With HSE06 hybrid DFT, we obtain for BaMg (Cmcm) (remark: doubtful: it relaxed to a cell whose proportions differ from the given one's by over 8%) a calculated electronic band gap of 0.00 eV.
Calculations on CsHS (R3m) with DFT (PBEsol) yield a calculated electronic band gap of 3.09 eV.